1. HgZnS2 in Cm, antisite sulfur on the zinc sublattice, crystallographic site 2a located at 0.49, 0, 0.48: r2SCAN with HSE06 band edges (remark: further charges may be stable) luminescence band width at 300 K for capture of an electron by the defect with charge +1 0.35 eV